We ran r2SCAN meta-GGA on the (20-1) surface of FeGe (space group C2/m) and found that its specific surface energy is 1.16 J m-2.
We ran r2SCAN meta-GGA on the (010) surface of La2Sn2O7 (space group P-1) and found that its specific surface energy is 0.82 J m-2.
When the (017) face of Ba2PdSr3 (space group Immm) is calculated with r2SCAN meta-GGA, the specific surface energy is 0.41 J m-2.
When the (112) face of Cd6In (space group P4/mmm) is calculated with r2SCAN meta-GGA, the specific surface energy is 0.41 J m-2.